DFT results

Formula; Symmetry; Functional; Remark; net magnetization [μ_B/atom]
ZrCoAs; P63mc; r²SCAN; -; 0.00
SrIBr; Pnma; HSE06+D3; -; 0.00
Na₂SrHgP₂ (sodium strontium mercury phosphide); Pmc2₁; r2SCAN+rVV10; -; 0.00
Li₂ZnN₂ (lithium zinc nitride); P4₂/nmc; r²SCAN; -; 0.40
BaAg2SnSe4; I222; GGA-PBEsol; -; 0.00
CaFeSiN3; Cc; r²SCAN; -; 0.00
Heusler YPd2Pb; Fm-3m; GGA-PBE; -; 0.00
RaAl₂Te₄ (radium aluminum telluride); Cccm; r²SCAN; -; 0.00
Cs₂AgF₆ (cesium silver fluoride); Cmcm; GGA-PBEsol; the magnetic order is undecided; 0.00
AgAuF₈ (silver gold fluoride); C2/m; GGA-PBE; -; 0.20
Eu(OH)I2; P21/m; r²SCAN; the magnetic order is undecided; 1.20
ZnHfO₃ (zinc hafnium oxide); R3c; r2SCANh; -; 0.00